First-principles data

According to r2SCAN-D4//PBE0-D3(BJ), the gas-phase reaction Zr(MeCp)(NH2)3 → Zr(MeCp)(NH2)2 + NH2 (remark: not checked against measurements) has a BDE_298 of 379.8 kJ/mol.
According to CCSD(T)//PBE0-D3(BJ), the gas-phase reaction Sb(OEt)3 → Sb(OEt)2 + OEt (remark: not checked against measurements) has a BDE_298 of 328.0 kJ/mol.
At the CCSD(T)//PBE0-D3(BJ) level, the gas-phase reaction RuCpH(CO)2 → RuH(CO)2 + Cp (remark: not checked against measurements) shows a BDE_298 of 478.7 kJ/mol.
At the ωB97M(2)//PBE0-D3(BJ) level, the gas-phase reaction Zn(GeH3)Cl → ZnCl + GeH3 shows a BDE_298 of 294.5 kJ/mol.
At the r2SCAN-D4//PBE0-D3(BJ) level, the gas-phase reaction Sb(NEtMe)3 → Sb(NEtMe)2 + NEtMe (remark: not checked against measurements) shows a BDE_298 of 203.9 kJ/mol.
According to ωB97M(2)//PBE0-D3(BJ), the gas-phase reaction InCl2(dmp) → InCl2 + dmp (dmp: 3-dimethylaminopropyl) (remark: not checked against measurements) has a BDE_298 of 357.9 kJ/mol.
At the ωB97M-V//PBE0-D3(BJ) level, the gas-phase reaction PMe3 → PMe2 + Me shows a BDE_298 of 313.6 kJ/mol, a reaction free energy at 298 K and 1 bar of 262 kJ/mol, a reaction free energy at 500 K and 1 bar of 227 kJ/mol and a reaction free energy at 700 K and 1 bar of 192 kJ/mol.
At the ωB97M-V//PBE0-D3(BJ) level, the gas-phase reaction InMe2F → InMe2 + F (remark: not checked against measurements) shows a BDE_298 of 508.9 kJ/mol, a reaction free energy at 298 K and 1 bar of 469 kJ/mol, a reaction free energy at 500 K and 1 bar of 441 kJ/mol and a reaction free energy at 700 K and 1 bar of 413 kJ/mol.
According to ωB97M-V//PBE0-D3(BJ), the gas-phase reaction AsCl2Br → AsCl2 + Br has a BDE_298 of 238.4 kJ/mol, a reaction free energy at 298 K and 1 bar of 200 kJ/mol, a reaction free energy at 500 K and 1 bar of 174 kJ/mol and a reaction free energy at 700 K and 1 bar of 148 kJ/mol.
According to ωB97M(2)//PBE0-D3(BJ), the gas-phase reaction CoCp(CO)(PF3) → CoCp(CO) + PF3 (remark: this method missed its lab check; far from the other functionals) has a BDE_298 of 297.3 kJ/mol.
According to PBE0-D3(BJ), the gas-phase reaction HfCl3(OAc) → HfCl3 + OAc (remark: not checked against measurements) has a BDE_298 of 522.1 kJ/mol and a ΔS_rxn at 298 K and 1 bar of 182 J/(mol K).
At the r2SCAN-D4//PBE0-D3(BJ) level, the gas-phase reaction InMe2(NEt2) → InMe2 + NEt2 (remark: not checked against measurements) shows a BDE_298 of 232.2 kJ/mol.
According to r2SCAN-D4//PBE0-D3(BJ), the gas-phase reaction Bi(tBu)Cl2 → BiCl2 + tBu (remark: not checked against measurements) has a BDE_298 of 164.0 kJ/mol.
According to r2SCAN-D4//PBE0-D3(BJ), the gas-phase reaction GeH(NMe2)3 → GeH(NMe2)2 + NMe2 (remark: not checked against measurements) has a BDE_298 of 265.7 kJ/mol.
At the r2SCAN-D4//PBE0-D3(BJ) level, the gas-phase reaction BeI2 → BeI + I (remark: not checked against measurements) shows a BDE_298 of 372.2 kJ/mol.
According to r2SCAN-D4//PBE0-D3(BJ), the gas-phase reaction Ga(OAc)3 → Ga(OAc)2 + OAc (remark: not checked against measurements) has a BDE_298 of 412.6 kJ/mol.
At the ωB97M-V//PBE0-D3(BJ) level, the gas-phase reaction SiCl3(OiPr) → SiCl2(OiPr) + Cl shows a BDE_298 of 477.8 kJ/mol, a reaction free energy at 298 K and 1 bar of 433 kJ/mol, a reaction free energy at 500 K and 1 bar of 403 kJ/mol and a reaction free energy at 700 K and 1 bar of 372 kJ/mol.
According to ωB97M-V//PBE0-D3(BJ), the gas-phase reaction TaCl4(NHtBu) → TaCl4 + NHtBu (remark: not checked against measurements) has a BDE_298 of 318.8 kJ/mol, a reaction free energy at 298 K and 1 bar of 262 kJ/mol, a reaction free energy at 500 K and 1 bar of 222 kJ/mol and a reaction free energy at 700 K and 1 bar of 183 kJ/mol.
At the ωB97M(2)//PBE0-D3(BJ) level, the gas-phase reaction RuF6 → RuF5 + F (remark: not checked against measurements) shows a BDE_298 of 190.3 kJ/mol.
According to PBE0-D3(BJ), the gas-phase reaction RhCp(CO)(SMe2) → RhCp(SMe2) + CO (remark: not checked against measurements; a ground state's spin is unsure) has a BDE_298 of 241.4 kJ/mol and a ΔS_rxn at 298 K and 1 bar of 182 J/(mol K).
According to ωB97M(2)//PBE0-D3(BJ), the gas-phase reaction HfCl4(SMe2) → HfCl4 + Me2S (remark: not checked against measurements) has a BDE_298 of 77.2 kJ/mol.
According to ωB97M(2)//PBE0-D3(BJ), the gas-phase reaction SiMe3(nBu) → SiMe3 + nBu has a BDE_298 of 378.7 kJ/mol.
At the CCSD(T)//PBE0-D3(BJ) level, the gas-phase reaction Fe(CO)4(PMe3) → Fe(CO)4 + PMe3 (remark: a ground state's spin is unsure; the program warned about an electronic state; a large T1 diagnostic) shows a BDE_298 of 242.4 kJ/mol.
According to ωB97M-V//PBE0-D3(BJ), the gas-phase reaction Rh(hfac)(CO)2 → Rh(hfac)(CO) + CO (hfac: hexafluoroacetylacetonato) (remark: not checked against measurements) has a BDE_298 of 200.3 kJ/mol, a reaction free energy at 298 K and 1 bar of 152 kJ/mol, a reaction free energy at 500 K and 1 bar of 118 kJ/mol and a reaction free energy at 700 K and 1 bar of 84 kJ/mol.